Simulation summary

Q: What does ωB97M-V/SMD//B3LYP-D4 give for Ga–P oxidation by H2O2(aq) in GaP modeled as the Ga(OH)2(H2O)-PH2 cluster (3 further explicit waters, etchant at 1 mol/L, multistep oxidation) (remark: this method missed its lab check; probably too high, as this functional overestimates saddles with a long O-O bond; the metal has fewer neighbors than in many solids, so may react far more easily than its film; the metal may hold too few waters; ωB97M-V's barriers on metals are below measured ones)?
A: The continuum solvation contribution to the Gibbs energy of activation at 25 °C is -22.0 kJ mol⁻¹, the contribution of the zero-point energy change to the free energy of activation at 25 °C is -13.7 kJ mol⁻¹, the thermal enthalpy term in the activation free energy at 25 °C is 2.2 kJ mol⁻¹ and the entropic contribution (−TΔS‡) to the Gibbs free energy of activation at 25 °C is -4.5 kJ mol⁻¹.